Q: What does r2SCAN give for Li₂RhSb (111) [F-43m]?
A: The adsorption energy of intact H₂ (r²SCAN) is -0.06 eV.

Q: What does r²SCAN+rVV10 give for Mg₄Sc₅In₃S₁₆ [P1]?
A: The density is 3.24 g cm⁻³, the energy above the lowest-energy combination of other phases is 12 meV atom⁻¹ and the cohesive energy (E_coh) is 4.72 eV atom⁻¹.

Q: What does r²SCAN+rVV10 give for Li₂RhBi [F-43m]?
A: The V/N is 16 Å³/atom.

Task: estimate the r²SCAN+U result for Na2VSi2O7 [C2/c] (remark: the magnetic order is undecided).
Answer: net spin moment 0.1 μB/atom

Q: What does r²SCAN+U give for Ba₃Bi₃O₈ [P-1]?
A: The modulus of elasticity in shear is 35 GPa and the Young's modulus is 92 GPa.

Task: estimate the r2SCAN result for Mo₂Au₂CO₂ [R-3m].
Answer: density 11.27 g cm⁻³, energy above the lowest-energy combination of other phases 86 meV atom⁻¹, cohesive energy (E_coh) 5.35 eV atom⁻¹ and Fermi-level density of states 0.13 per eV per atom

Q: What does r2SCAN give for TiAs [P63/mmc]?
A: The density is 5.90 g cm⁻³, the energy above the lowest-energy combination of other phases is -156 meV atom⁻¹, the cohesive energy (E_coh) is 4.84 eV atom⁻¹ and the Fermi-level density of states is 0.47 per eV per atom.

Q: What does r²SCAN+U give for CaFe₃Ti₄O₁₂ [Im-3]?
A: The density is 4.69 g cm⁻³ and the energy above the lowest-energy combination of other phases is 29 meV atom⁻¹.

Q: What does r2SCAN give for the (010) surface of Li4MoO5 [P-1]?
A: The specific surface energy is 0.6 J/m^2.

Task: estimate the r2SCAN result for Ca₂LaHf₆N₉ (2-1-12) [P-31m].
Answer: specific surface energy 1.3 J/m^2

Task: estimate the r2SCAN result for LiSr₃AlSb₂Se₂ [P2/m].
Answer: formation energy per atom -1.5 eV atom⁻¹

Task: estimate the r2SCAN result for NbCoRu [P6₃/mmc].
Answer: net spin moment 0.0 μB/atom

Q: What does r2SCAN give for LiY₂CuSe₄ [R3m]?
A: The ε∞ (r2SCAN) is 7.14.

Task: estimate the r2SCAN result for MnGa₂ (110) [P-1].
Answer: work function φ 4.4 eV

Q: What does RPBE give for Ba₂LaYPd₄ (010) [P2/c]?
A: The adsorption energy of atomic hydrogen at the GGA-RPBE level is -0.29 eV, the adsorption energy of atomic oxygen at the GGA-RPBE level is -0.71 eV and the RPBE adsorption energy of H relative to that of O is 0.42 eV.

Task: estimate the r²SCAN+rVV10 result for CaO₃ [P-42₁m].
Answer: net spin moment 0.0 μB/atom

Task: estimate the HSE06 result for C3F4 [Pbcn].
Answer: calculated band-gap energy 6.7 eV

Task: estimate the r2SCAN result for BaPt₃Al₂ [P6/mmm].
Answer: formation energy per atom -1.0 eV atom⁻¹

Task: estimate the r2SCAN result for RaAcS₂ (10-17) [R-3m].
Answer: work function φ 2.2 eV

Q: What does LDA give for Hf4HgCd2TlN2 [C2/m]?
A: The net spin moment is 0.0 μB/atom.

Q: What does r2SCAN give for Ru₃BiSb₅ (310) [Pmn2₁]?
A: The adsorption energy of intact H₂ (r²SCAN) is -0.74 eV.

Q: What does r²SCAN+rVV10 give for Ba2P [Fm-3m]?
A: The density is 4.55 g cm⁻³, the cohesive energy (E_coh) is 3.71 eV atom⁻¹ and the Fermi-level density of states is 0.816 per eV per atom.

Task: estimate the HSE06 result for KLiO [Pnma].
Answer: formation energy per atom -1.4 eV atom⁻¹

Task: estimate the r2SCAN result for ScTiCu₂As₃ (01-15) [R3m].
Answer: specific surface energy 0.6 J/m^2